Simulation summary

r²SCAN+rVV10 shifted to the HSE06 gap predicts that CsPuGeSe3 in P21/m has a principal index of refraction at λ = 589 nm with vibration direction 17° from c of 2.50, a principal refractive index at 589 nm (38° from a) of 2.86 and a refractive index at 589 nm for light polarized along b of 3.23.
DFT-r2SCAN gives TaZrSb in #139 a V/N of 21.1 Å³/atom.